Computed values

The N interstitial in zinc-blende SiC (3C polytype, charge 0, C2v symmetry, local vibrational mode: the 2nd highest of 4, mostly of atoms other than the defect's N) was studied in DFT-r2SCAN, where its mode frequency (harmonic) equals 1050 cm-1 and its wavenumber ν̃ in the harmonic approximation (C-13 rather than C-12 at a site 1.39 Å away from the defect's N) equals 1018 cm-1.

A substitutional Au impurity neighboring a substitutional In impurity in Si (charge 0, spin 1, about C3v symmetry, nucleus: Si with 4 Si at 2.35 to 2.36 Å, 5.93 Å from the atom with the most spin, mean of 6 alike) was studied in r2SCAN on HSE06 geometries (remark: the ground state is unsure), where its ∫(ρ↑ − ρ↓) dV over the atom's Voronoi cell equals 0.030 electrons.

Within DFT-PBEsol, Si on Al's site in AlSb in F-43m (charge -1, Si relaxed off the site, like an interstitial beside a vacancy) (remark: from a small supercell, whose images affect the defect strongly) is found to have an interatomic distance from Si to each of its 3 nearest Sb among the neighbours of Si and of its original site of 2.65 Å, a Si–Sb stretching force constant for the 3 nearest Sb atoms among the neighbors of Si and of its initial site of 4.9 eV/Å², an interatomic distance from Si to each of its 2 nearest Al among the neighbours of Si and of its original site of 3.09 Å, a Si–Al stretching force constant for the 2 nearest Al atoms among the neighbors of Si and of its initial site of 0.5 eV/Å², a d(Si–Al) for the 3rd closest Al neighboring Si or its starting site of 3.11 Å and a longitudinal spring constant between silicon and its 3rd nearest aluminum atom among the neighbors of its relaxed and initial positions of 0.5 eV/Å².

Within harmonic transition-state theory on optB88-vdW//rev-vdW-DF2, the reaction HI* → H* + I* on Ru(0001) precovered with 0.6 cymene per nm² (1.59 nm² cell, cymene: p-cymene) (remark: the same calculation in rev-vdW-DF2 missed its lab check on clean surfaces' barriers; the path may rise further; any barrier to entering the layer is left out; only an estimate, as no saddle converged) is found to have a log10 of the reactive sticking coefficient at 300 °C, neglecting site blocking by the layer of 0.0.

Within DFT-r2SCAN, AlAs in F-43m (triaxial tension, σ_1 = σ_2 = σ_3) is found to have a change in volume at 0.8% average linear strain of 2.4 %, a change in volume at 2% average linear strain of 6.1 %, a change in volume at 4% average linear strain of 12.5 %, a change in volume at 6% average linear strain of 19.1 %, a change in volume at 8% average linear strain of 26.0 % and a change in volume at 10% average linear strain of 33.1 %.

The band of the O-C stretch of CH3 bonded to O (mixed with the Hf-O stretch of O bonded to C and Hf; the higher in wavenumber of 2 such; one mode per cell) at the reacting site after the step O-Hf(OMe)3* + H2O → O-Hf(OH)(OMe)2* + MeOH (earlier: Hf(OMe)4 monomer binds at O-H and loses OMe as MeOH) on (101)-oriented alpha-cristobalite SiO2 with 4.9 Q3 Si-OH surface sites per nm² (lateral cell size 1.6 nm²) was studied in r2SCAN+rVV10 (remark: not checked against measurements; the product may have lower forms), where its IR intensity per cell with the field normal to the surface equals 160 km/mol.

Ge_1 on Al(111) was studied in RPBE (remark: the same calculation in r2SCAN+rVV10 missed its lab check on barriers), where its hopping diffusion barrier E_hop along the lowest-barrier direction equals 0.050 eV.

Ge replacing Y neighboring N replacing O in cubic Y2O3 in Ia-3 (charge +3, spin 1/2, on the Y site with 6 O at a mean 2.28 Å, about C1 symmetry, nucleus: Y with 5 O at 2.16 to 2.28 Å, 3.27 Å from the atom with the most spin) was studied in DD-PBE0 on HSE06 geometries, where its ∫(ρ↑ − ρ↓) dV over the atom's Voronoi cell equals 0.003 electrons.

Within r2SCAN+rVV10, the reaction Si-Si + HBr → Si-Br + H-Si of one molecule with one Si-Si bond in hydrogenated amorphous silicon carbide (a-SiC:H, 42 at.% H, Si40C44H60 cell) (at one 2.39 Å bond picked as typical, with the attacked Si bonded to 1 H, 2 C and 1 Si, and the leaving Si to 2 C and 2 Si at angles of 95°, 115° and 130° to the bond, with the molecule beside it, before it reacts) (remark: the glass is a bond-switching model) is found to have a partial charge of the attacked silicon from Bader analysis of 2.02 e, a Bader effective charge of the departing Si atom of 1.60 e, a Bader charge of the molecule-derived Br of -0.14 e and a partial charge (Bader) on the transferred H of 0.14 e.

Within LAK on r2SCAN geometries, an In atom (bonded to 6 O; 3.61 Å from the defect) at interstitial H (charge -1; as H on metal; nearest metals In at 1.8 Å, In at 1.9 Å, Ga at 2.8 Å, In at 3.1 Å and In at 3.4 Å) in amorphous In-Ga oxide (In:Ga = 3:1) (remark: such values missed their lab check, which had only other elements; a learned potential made the glass; usually not the lowest form at this charge) is found to have a ¹¹⁵In nuclear quadrupole coupling constant (C_Q) of -378 MHz.

Decohesion between adjacent (0001) planes in MoSe2 in P63/mmc (2H polytype, cleavage across the 3.24 Å gap between adjacent Se planes) was studied in rev-vdW-DF2 on rescaled r2SCAN+rVV10 geometries (remark: not checked against measurements), where its relaxed W_sep (1×1 cell, total for the two surfaces) equals 0.319 J m-2, its unrelaxed cleavage energy (total for both faces) equals 0.319 J m-2 and its maximum cohesive stress σ_max for rigid separation, estimated at the r2SCAN+rVV10 peak position equals 1.48 GPa.

Within DFT-r2SCAN, an N-Ga2Al dangling bond near the polar Al0.25Ga0.75N/Si3N4 interfaces (0.9 Å into the Al0.25Ga0.75N from interface 2, the N face, (000-1), of Al0.25Ga0.75N against Si3N4, total charge 0, reaction: N-H + H′2 → N-H′ + HH′) (remark: one path at one site in one model; not checked against measurements) is found to have an activation energy of the forward reaction of 2.08 eV, a backward barrier of 2.08 eV and an E_FS − E_IS of 0.00 eV.

Within HSE06 on r2SCAN geometries, a Ga atom (bonded to 4 O; 2.53 Å from the defect) at interstitial H (charge +1; as a hydroxyl; nearest metals Ga at 2.4 Å, Ga at 2.4 Å, Ga at 2.4 Å, Ga at 2.5 Å and Ga at 2.9 Å) in amorphous Ga-Zn oxide (Ga:Zn = 5:1) (remark: such values missed their lab check; a learned potential made the glass) is found to have a ⁷¹Ga NMR quadrupolar coupling parameter C_Q of -8.7 MHz.

The ligand transfer F* + Zn(C2H5)2 → C2H5* + ZnF(C2H5), which hands C2H5 to a top La atom (originally bonded to 9 F) on LaF3 surface with (0001) orientation (lateral cell area of 1.33 nm²) was studied in RPBE//r2SCAN+rVV10 (remark: not checked against measurements), where its adsorption energy E_ads prior to reaction, with negative values for exothermic adsorption equals 0.47 eV, its overall reaction energy, separated reactants to separated products equals 2.10 eV, its energy of reaction from the isolated reactants to the adsorbed products, without desorption equals 1.88 eV and its reaction energy of the product desorption step equals 0.21 eV.

Within HSE06 on r2SCAN geometries, an O atom (bonded to 2 Ga and 2 Zn; to 1 Ga and 2 Zn without the defect; 2.74 Å from the defect) at interstitial H (charge -1; as a hydroxyl; nearest metals Ga at 2.4 Å, Zn at 2.5 Å, Zn at 2.5 Å, Ga at 2.8 Å and Ga at 3.0 Å) in amorphous gallium zinc oxide with an atomic Ga:Zn ratio of 1:1 (remark: such values missed their lab check; a learned potential made the glass; metals trap two of the electrons) is found to have a ¹⁷O quadrupolar coupling constant C_Q of -3.19 MHz.

Within HSE06 on r2SCAN geometries, an O atom (bonded to 1 In, 1 Ga and 1 Zn; 2.91 Å from the defect) at an O vacancy holding two H (charge +2; as one H on metal and a hydroxyl; the missing O was bonded to 2 Ga and 1 Zn; nearest metals Ga at 1.8 Å, Ga at 1.9 Å, Zn at 2.6 Å, Zn at 3.2 Å and Ga at 3.4 Å) in amorphous In-Ga-Zn oxide (In:Ga:Zn = 1:3:6) (remark: such values missed their lab check; a learned potential made the glass) is found to have a ¹⁷O quadrupolar coupling constant C_Q of 5.22 MHz.

the aqueous oxidation of the Ge-Ge bond of Ge(OH)2-Ge on an edge of a ten-atom cage cut from germanium and capped with H, as on a (100) face (a cluster model of germanium) by peracetic acid (3 further explicit waters, etchant at 1 mol/L, multistep oxidation) was studied in ωB97M-V/SMD//B3LYP-D4 (remark: this method missed its lab check), where its complexation free energy at 25 °C (reactant complex minus separated reactants) equals 14.8 kJ/mol, its free energy of TS1 with respect to the isolated reactants at 25 °C (Ge–O formation with 2 H transfers) equals 73.5 kJ/mol, its G(first intermediate, adduct) − G(separated reactants) at 25 °C equals 67.4 kJ/mol, its Gibbs energy ΔG of transition state 2 (transfer of hydrogen) relative to the infinitely separated reactants at 25 °C equals 68.5 kJ/mol, its G(INT2, adduct) − G(separated reactants) at 25 °C equals 26.6 kJ/mol and its Gibbs free energy change from the separated reactants to the product complex at 25 °C equals -360.7 kJ/mol.

Within PBEsol ΔSCF on r2SCAN+rVV10 geometries, an N atom (in C9H23HfN3; bonded to 2 C and Hf) of the adsorbed product of the step O-Hf(NEtMe)3* + O → O-Hf(NEtMe)2(NMeCHMe)* + OH (earlier: Hf(NEtMe)4 binds at O-H and loses NEtMe as HNEtMe) on surface-hydroxylated m-HfO2(-111) (2.3 OH_t and 2.3 OH_br per nm²) (adsorbed at a surface density of 0.76 × 10¹⁴ per cm²) (remark: not checked against measurements; the product may have lower forms) is found to have a N 1s core-level shift relative to N bonded to 2 C and one Hf in gas-phase Hf(NEtMe)4 of 0.34 eV.

Within DFT-r2SCAN, a substrate-free layer, 0.8 nm thick, parallel to the (100) plane of Al2Cu in I4/mcm (ordered chlorine adsorption at 3.5 atoms/nm² on the upper face of a slab of 8 atomic planes, each side ending in Al initially 1.09 Å from the Al plane beneath, conduction along [010] at 300 K) (remark: not checked against measurements) is found to have a ballistic Landauer conductance per unit width at μ − E_F = -0.2 eV of 6.86 G₀/nm, a ballistic Landauer conductance per unit width at μ − E_F = -0.1 eV of 7.24 G₀/nm, a ballistic Landauer conductance per unit width at μ − E_F = +0.1 eV of 7.78 G₀/nm and a ballistic Landauer conductance per unit width at μ − E_F = +0.2 eV of 7.43 G₀/nm.

Within ωB97M-V/SMD//B3LYP-D4, the aqueous cleavage of the Si-N bond of Si(OH)F2-NHSiH3 (a cluster model of silicon nitride) by the HO2⁻ anion with its O-O bond intact (3 additional explicit H₂O, etchant at 1 mol L⁻¹, associative reaction path) (remark: this method missed its lab check; a deeper minimum may come first, from which it would be higher; ωB97M-V's Si-N barriers are far below those from measured etch rates) is found to have an in vacuo electronic energy contribution to the free energy of activation at 25 °C of 109.7 kJ/mol, a solvation part of ΔG_act (continuum model, T = 25 °C) of -40.8 kJ/mol, a ΔZPE‡ at 25 °C of -16.4 kJ/mol, a thermal enthalpy component of the free energy barrier at 25 °C of 0.9 kJ/mol and a −TΔ‡S (25 °C) of -7.4 kJ/mol.

Within LAK on r2SCAN geometries, an H atom (neighbours In at 1.81 Å (which has 4 O), In at 1.90 Å (5 O); nearest O at 2.51 and 2.59 Å) at interstitial H (charge -1; as H on metal; nearest metals In at 1.8 Å, In at 1.9 Å, Zn at 2.7 Å, Zn at 3.4 Å and In at 3.4 Å) in a-InGaZnO (In:Ga:Zn = 5:1:3) (remark: such values missed their lab check, which had only other elements; a learned potential made the glass; usually not the lowest form at this charge; includes a lasting rearrangement of the glass) is found to have a NQCC C_Q for ²H of 0.074 MHz and a quadrupole asymmetry parameter η of 0.13.

Within PBEsol on rescaled r2SCAN geometries, a free-standing 0.59 nm diameter [111] nanowire of Mo3Si in Pm-3n (16 atoms per repeat, as Mo12Si4, 300 K, current along the wire) (remark: not checked against measurements; functionals differ widely on its moments) is found to have a ballistic conductance G_b with E_F shifted by -0.2 eV of 0.786 G₀, a ballistic conductance G_b with E_F shifted by -0.1 eV of 0.415 G₀, a ballistic conductance G_b with E_F shifted by +0.1 eV of 0.567 G₀ and a ballistic conductance G_b with E_F shifted by +0.2 eV of 0.393 G₀.

An O atom (bonded to 2 Ga and 1 Zn; 2.62 Å from the defect) at interstitial H (charge -1; as H on metal; nearest metals Zn at 1.7 Å, Ga at 1.7 Å, Ga at 2.7 Å, Zn at 2.8 Å and Zn at 3.1 Å) in amorphous Ga-Zn oxide (Ga:Zn = 1:2) was studied in LAK on r2SCAN geometries (remark: such values missed their lab check; a learned potential made the glass; usually not the lowest form at this charge), where its ¹⁷O quadrupolar coupling constant C_Q equals 5.42 MHz.

An F atom (in C4F5; bonded to C; F-C 1.37 Å) of reacted hexafluorobutadiene (split into C4F5 (on Mg and O) and F (on Mg)) on pristine MgO(100) (adsorbed at a surface density of 0.71 × 10¹⁴ per cm²) was studied in HSE06 ΔSCF on r2SCAN+rVV10 geometries (remark: its lab check passed, but had no case like this; other products may be lower), where its F 1s BE (vs. E_vac of the adsorbate-free surface, one-point calibration to experiment) equals 691.24 eV.

Mo60N15O25 as a non-crystalline solid (melt-quenched, static structure) was studied in LDA + Kubo-Greenwood on PBEsol geometries (remark: the same calculation in r2SCAN missed its lab check on glasses; a learned potential made the glass), where its zero-temperature resistivity equals 229 μΩ cm.

A Zn atom (bonded to 4 O at 1.94 to 2.14 Å) in a-InGaZnO (In:Ga:Zn = 2:1:3) (defect-free quenched configuration #3) was studied in r2SCAN with semicore states (remark: such values missed their lab check; a learned potential made the glass), where its C_Q (e²qQ/h) of ⁶⁷Zn equals -22.6 MHz.

Within HSE06 on r2SCAN geometries, an O atom (bonded to 1 Ga and 3 Zn; 3.93 Å from the defect) at interstitial H (charge -1; as H on metal; nearest metals Zn at 1.7 Å, Zn at 1.8 Å, Ga at 3.1 Å, Zn at 3.1 Å and Ga at 3.2 Å) in a-InGaZnO (In:Ga:Zn = 3:2:1) (remark: such values missed their lab check; a learned potential made the glass; usually not the lowest form at this charge) is found to have a ¹⁷O quadrupolar coupling constant C_Q of -2.26 MHz.

Within harmonic transition-state theory on RPBE//rev-vdW-DF2, the reaction Mo(CH2CHCH2)Cp(CO)2* + O* → Mo(cyclo[CCHCHCHCH])(CH2CHCH2)(CO)2* + OH* on Mo(110) precovered with 4.6 O per nm² (1.75 nm² cell) (remark: the barrier may be too high, as the path starts above the reactants' lowest state; may be too fast, as any rise to the separated fragments isn't counted) is found to have a log10 k_fwd (s⁻¹ per site, unit coverages) at 200 °C of -13.9, a log10 k_fwd (s⁻¹ per site, unit coverages) at 300 °C of -9.3 and a log10 k_fwd (s⁻¹ per site, unit coverages) at 400 °C of -6.1.

Zn migration by the vacancy mechanism in TiSi2 in Cmcm (on Si's site, paired with a vacancy of Si, axes a < c < b) was studied in RPBE on r2SCAN geometries (remark: not checked against measurements; activation energies built on it missed their lab check), where its E_m along [100] equals 0.73 eV, its upper limit of the migration energy within the (010) plane equals 0.75 eV, its E_m (3D), upper bound equals 1.86 eV and its highest saddle-point energy for solute jumps, relative to the most stable solute–vacancy pair equals 0.57 eV.

Within LDA + Landauer transport, cobalt replacing nickel at a Σ9 (221)/[1-10] symmetrical tilt grain boundary in NiAl with the CsCl structure (4.06 solutes per nm² of boundary) (remark: the same calculation in r2SCAN missed its lab check on pure metals' clean boundaries; a lower structure may exist; the solute hardly binds there; the solute's site lies off the boundary plane; what a magnetic solute adds depends strongly on the functional; the functionals differ on the solute's moment; may not be converged; its magnetic state is unsure) is found to have an AR_↑ of 2.10 fΩ m² and a spin-resolved specific resistance (spin down) of 2.10 fΩ m².

Os replacing Ti in rutile TiO2 (charge 0, spin 1, about D2h symmetry, nucleus: O with 3 Ti at 1.90 to 1.99 Å, 5.39 Å from the atom with the most spin, mean of 4 alike) was studied in PBEsol on HSE06 geometries (remark: the sign means little, as η is near 1), where its nuclear quadrupole coupling constant of ¹⁷O equals 1.04 MHz.

Within r2SCAN with semicore states, an In atom (bonded to 5 O at 2.08 to 2.28 Å) in amorphous indium zinc oxide with an atomic In:Zn ratio of 1:1 (defect-free quenched configuration #5) (remark: such values missed their lab check, which had only other elements; a learned potential made the glass) is found to have a ¹¹⁵In nuclear quadrupole coupling constant (C_Q) of 277 MHz.